oxygen on Sc(0001) at -3% strain; PET-MAD (a learned potential); energy of adsorption of oxygen at 1/4 ML surface coverage: -7.51 eV; differential O adsorption energy from 1/4 to 1/2 ML: -7.14 eV; O adsorption energy (θ = 1/2 → 1 ML): -7.14 eV; vertical vibrational frequency of oxygen at a coverage of 1/4 monolayer: 414 cm^-1
O/Re(0001) (ε = +5%); the mean of r2SCAN and BEEF-vdW; energy of adsorption of oxygen at 1/4 ML surface coverage: -3.87 eV; differential O adsorption energy from 1/4 to 1/2 ML: -3.73 eV; O adsorption energy (θ = 1/2 → 1 ML): -3.21 eV; Φ(1/4 ML) − Φ(clean): 0.11 eV; vertical vibrational frequency of oxygen at a coverage of 1/4 monolayer: 496 cm^-1; layer inversion energy for the two outermost layers under adsorbed oxygen: 0.00 eV/atom
oxygen on a monolayer of Mo on Pd on Pt(111); r2SCAN (VASP); energy of adsorption of oxygen at 1/4 ML surface coverage: -4.29 eV; differential O adsorption energy from 1/4 to 1/2 ML: -4.28 eV
O on the Pd(111)-supported Re monolayer with an interlayer of Ir (slab strained by -4.9%); the mean of r2SCAN and BEEF-vdW; energy of adsorption of oxygen at 1/4 ML surface coverage: -3.07 eV; differential O adsorption energy from 1/4 to 1/2 ML: -2.99 eV; O adsorption energy (θ = 1/2 → 1 ML): -2.71 eV; vertical vibrational frequency of oxygen at a coverage of 1/4 monolayer: 569 cm^-1; layer inversion energy for the two outermost layers under adsorbed oxygen: 0.62 eV/atom
oxygen on a monolayer of Al on V(110) at -0.5% strain; BEEF-vdW (VASP, free layers: 2, k points: 12, layers: 4); energy of adsorption of oxygen at 1/4 ML surface coverage: -3.95 eV; differential O adsorption energy from 1/4 to 1/2 ML: -3.87 eV; O adsorption energy (θ = 1/2 → 1 ML): -4.22 eV; Φ(1/4 ML) − Φ(clean): 0.53 eV
O/W(110) (ε = +5%); HSE06 (our DFT code); energy of adsorption of oxygen at 1/4 ML surface coverage: -4.20 eV; Φ(1/4 ML) − Φ(clean): -0.05 eV
oxygen on a monolayer of Pt on Cu on Pt(111) at -0.5% strain; r2SCAN (our DFT code); energy of adsorption of oxygen at 1/4 ML surface coverage: -1.14 eV; differential O adsorption energy from 1/4 to 1/2 ML: -0.354 eV
oxygen on a monolayer of Cd on Ir(111) at +7% strain; the mean of r2SCAN and BEEF-vdW; energy of adsorption of oxygen at 1/4 ML surface coverage: -0.922 eV; differential O adsorption energy from 1/4 to 1/2 ML: -0.32 eV; O adsorption energy (θ = 1/2 → 1 ML): 1.28 eV; Φ(1/4 ML) − Φ(clean): 1.18 eV; vertical vibrational frequency of oxygen at a coverage of 1/4 monolayer: 408 cm^-1; layer inversion energy for the two outermost layers under adsorbed oxygen: 0.25 eV/atom
oxygen on Pd(111) at -4.5% strain; PET-MAD (a learned potential); energy of adsorption of oxygen at 1/4 ML surface coverage: -1.93 eV; differential O adsorption energy from 1/4 to 1/2 ML: -1.13 eV; O adsorption energy (θ = 1/2 → 1 ML): 0.534 eV; vertical vibrational frequency of oxygen at a coverage of 1/4 monolayer: 498 cm^-1
O/Zn(0001) (ε = -4.9%); r2SCAN (our DFT code); energy of adsorption of oxygen at 1/4 ML surface coverage: -1.42 eV; differential O adsorption energy from 1/4 to 1/2 ML: -1.01 eV; O adsorption energy (θ = 1/2 → 1 ML): 2.19 eV; vertical vibrational frequency of oxygen at a coverage of 1/4 monolayer: 497 cm^-1
O on the Ru(0001)-supported Pt monolayer with an interlayer of Os (slab strained by +6%); the mean of r2SCAN and BEEF-vdW; energy of adsorption of oxygen at 1/4 ML surface coverage: -0.884 eV; differential O adsorption energy from 1/4 to 1/2 ML: -0.556 eV; O adsorption energy (θ = 1/2 → 1 ML): 0.444 eV; vertical vibrational frequency of oxygen at a coverage of 1/4 monolayer: 410 cm^-1; layer inversion energy for the two outermost layers under adsorbed oxygen: 0.017 eV/atom
chemisorbed oxygen on Rh/Ru(0001) capped with one monolayer of Ru; PET-MAD (a learned potential); energy of adsorption of oxygen at 1/4 ML surface coverage: -3.88 eV; differential O adsorption energy from 1/4 to 1/2 ML: -3.49 eV; O adsorption energy (θ = 1/2 → 1 ML): -2.60 eV; vertical vibrational frequency of oxygen at a coverage of 1/4 monolayer: 522 cm^-1
+3.6%-strained Co(1 ML)/Ni(111) surface with adsorbed oxygen; the mean of r2SCAN and BEEF-vdW; energy of adsorption of oxygen at 1/4 ML surface coverage: -2.85 eV; differential O adsorption energy from 1/4 to 1/2 ML: -1.91 eV; O adsorption energy (θ = 1/2 → 1 ML): -1.37 eV; Φ(1/4 ML) − Φ(clean): 0.49 eV; vertical vibrational frequency of oxygen at a coverage of 1/4 monolayer: 452 cm^-1; layer inversion energy for the two outermost layers under adsorbed oxygen: 0.049 eV/atom
O/Co(0001) (ε = +4%); r2SCAN (our DFT code, four layers); energy of adsorption of oxygen at 1/4 ML surface coverage: -2.94 eV; differential O adsorption energy from 1/4 to 1/2 ML: -2.22 eV; Φ(1/4 ML) − Φ(clean): 0.50 eV; vertical vibrational frequency of oxygen at a coverage of 1/4 monolayer: 467 cm^-1
oxygen adsorbed on a single atomic layer of technetium on gold (111); the mean of r2SCAN and BEEF-vdW; energy of adsorption of oxygen at 1/4 ML surface coverage: -4.20 eV; differential O adsorption energy from 1/4 to 1/2 ML: -4.23 eV; O adsorption energy (θ = 1/2 → 1 ML): -3.21 eV; vertical vibrational frequency of oxygen at a coverage of 1/4 monolayer: 393 cm^-1; layer inversion energy for the two outermost layers under adsorbed oxygen: 1.4 eV/atom
+1.5%-strained Tc(1 ML)/Ni(111) surface with adsorbed oxygen; the mean of r2SCAN and BEEF-vdW (remark: a layer is far from its own lattice); energy of adsorption of oxygen at 1/4 ML surface coverage: -3.25 eV; differential O adsorption energy from 1/4 to 1/2 ML: -2.39 eV; O adsorption energy (θ = 1/2 → 1 ML): -2.09 eV; Φ(1/4 ML) − Φ(clean): 0.31 eV; vertical vibrational frequency of oxygen at a coverage of 1/4 monolayer: 600 cm^-1; layer inversion energy for the two outermost layers under adsorbed oxygen: 0.23 eV/atom
oxygen on a monolayer of Re on Os on W(110) at -3% strain; PET-MAD (a learned potential); energy of adsorption of oxygen at 1/4 ML surface coverage: -4.97 eV; differential O adsorption energy from 1/4 to 1/2 ML: -4.12 eV; O adsorption energy (θ = 1/2 → 1 ML): -3.38 eV; vertical vibrational frequency of oxygen at a coverage of 1/4 monolayer: 486 cm^-1
O on Pt/Ag/Pt(111) (ε = +3.5%); r2SCAN (VASP, four layers); energy of adsorption of oxygen at 1/4 ML surface coverage: -1.70 eV; Φ(1/4 ML) − Φ(clean): -0.22 eV; vertical vibrational frequency of oxygen at a coverage of 1/4 monolayer: 417 cm^-1
O on the Mg(0001)-supported Al monolayer with an interlayer of Ag (slab strained by -1.5%); PET-MAD (a learned potential); energy of adsorption of oxygen at 1/4 ML surface coverage: -5.28 eV; differential O adsorption energy from 1/4 to 1/2 ML: -5.63 eV; O adsorption energy (θ = 1/2 → 1 ML): -6.55 eV; vertical vibrational frequency of oxygen at a coverage of 1/4 monolayer: 288 cm^-1
chemisorbed oxygen on Tc/Mo(110) capped with one monolayer of Mo; PET-MAD (a learned potential); energy of adsorption of oxygen at 1/4 ML surface coverage: -5.29 eV; differential O adsorption energy from 1/4 to 1/2 ML: -5.00 eV; O adsorption energy (θ = 1/2 → 1 ML): -4.45 eV; vertical vibrational frequency of oxygen at a coverage of 1/4 monolayer: 490 cm^-1
O/Tc(0001) (ε = +9%); the mean of r2SCAN and BEEF-vdW; energy of adsorption of oxygen at 1/4 ML surface coverage: -4.11 eV; differential O adsorption energy from 1/4 to 1/2 ML: -3.69 eV; O adsorption energy (θ = 1/2 → 1 ML): -2.97 eV; vertical vibrational frequency of oxygen at a coverage of 1/4 monolayer: 414 cm^-1; layer inversion energy for the two outermost layers under adsorbed oxygen: 0.00 eV/atom
O/Ir(111) (ε = -5%); BEEF-vdW (Quantum ESPRESSO); energy of adsorption of oxygen at 1/4 ML surface coverage: -1.35 eV; differential O adsorption energy from 1/4 to 1/2 ML: -0.811 eV; Φ(1/4 ML) − Φ(clean): 0.53 eV; vertical vibrational frequency of oxygen at a coverage of 1/4 monolayer: 514 cm^-1
O/Cu(111) (ε = +3%); HSE06 (our DFT code, free layers: 2, k points: 12, layers: 4); energy of adsorption of oxygen at 1/4 ML surface coverage: -1.28 eV; differential O adsorption energy from 1/4 to 1/2 ML: 0.0132 eV; O adsorption energy (θ = 1/2 → 1 ML): 1.52 eV; Φ(1/4 ML) − Φ(clean): 1.22 eV
chemisorbed oxygen on two monolayers of Pb on Y(0001) at -4.5% strain; PET-MAD (a learned potential); energy of adsorption of oxygen at 1/4 ML surface coverage: -2.71 eV; differential O adsorption energy from 1/4 to 1/2 ML: -2.55 eV; O adsorption energy (θ = 1/2 → 1 ML): -2.56 eV; vertical vibrational frequency of oxygen at a coverage of 1/4 monolayer: 185 cm^-1